First-principles data

| compound | method | remark | result |
|---|---|---|---|
| Pt(111)–SiO2(100) (rutile structure) interface | r2SCAN+rVV10 | - | spacing 2.89 Å |
| ZrSi(010) on top of Li2CN2(101) | r2SCAN+rVV10 with HSE06 band edges | this method failed a lab check: a barrier's change between two metals on one substrate | electron barrier 3.18 eV; hole barrier 1.74 eV |